First-principles data

[HSE06] a Si dangling bond (backed by three N) with added SH near the interface of Si3N4 on the polar faces of GaN, 5.1 Å into the amorphous Si3N4 from interface 2, the N face, (000-1), of GaN against Si3N4 (remark: one site in one model; the site was built around H, so may be tight; a lower structure may be missing; the passivant also bonds to other atoms; its rebonding leaves an atom further out short of a bond; its depth differs with its charge; not checked against measurements): energy released on binding a free SH radical, E_F at the VBM of GaN = 4.37 eV, ΔE_b (positive if bound) vs. free •SH, E_F = (E_VBM + E_CBM)/2 of GaN = 2.75 eV